compound; symmetry; method; remark; result; expt.
Mn₈WSi₁₅O₄₀; #2; r²SCAN+U; the magnetic order is undecided; "largest atomic moment 4.19 μB; magnetisation 0.40 T; lead of parallel spins over the best other order -4 meV per magnetic atom"; -
LuMgAlSe4; Imma; r²SCANh; -; formation energy -1.54 eV/atom; -
Ti₂W₃N₆; #193; r²SCAN; -; formation energy -1.07 eV/atom; -
ZnSeO₄; #82; r²SCAN; -; formation energy -1.00 eV/atom; ZnSeO4 (phase not stated): formation enthalpy = -664.73 kJ/mol (298.15 K, solution calorimetry)
ThNi₂Si₂; #139; r²SCAN; -; bulk modulus 160 GPa; -
phenacite-type LiZnAsO₄; -; r²SCAN; -; magnetic moment 0.00 μB/atom; -
Mo₂GaB₂; #59; revTPSS; -; calculated band gap 0.00 eV; -
LaO(NO3); P-62m; r²SCAN; -; volume 13.1 Å³/atom; -
BaZnGeO; #129; r²SCAN+rVV10; -; volume 19.7 Å³/atom; -
CdSnS₂; #166; r²SCAN+rVV10; -; volume 22.2 Å³/atom; -
PaNi₂Ga; #225; r²SCAN; -; volume 15.8 Å³/atom; -
Li₃La₈CuNb₄O₂₄; #2; the study of doping limits (r²SCAN, against HSE06's band edges); -; n-type doping limit below the conduction-band bottom 2.18 eV; -